Simulation summary

According to PBEsol + Landauer transport, the Cu-doped Σ7 (321)[-111] symmetric tilt grain boundary of fcc Ir (on Ir sites, solute coverage 3.62 atoms/nm²) (remark: the same calculation in r2SCAN missed its lab check on pure metals' clean boundaries; may not be converged) has a solute-induced increase in specific grain boundary resistance of 0.162 fΩ m², a RA product of 0.886 fΩ m², an average electron reflection coefficient of 64.1 % and an area-normalized Landauer conductance of 0.7238 ×10¹⁵ S/m².
At the PBEsol + Landauer transport level, O at the (221)[1-10] Σ9 STGB of bcc W (at interstitial sites, 1.11 atoms nm⁻² of solute) (remark: the same calculation in r2SCAN missed its lab check on pure metals' clean boundaries; may not be converged) shows a solute-induced increase in specific grain boundary resistance of 0.020 fΩ m², a RA product of 1.70 fΩ m², an average electron reflection coefficient of 60.9 % and an area-normalized Landauer conductance of 0.3586 ×10¹⁵ S/m².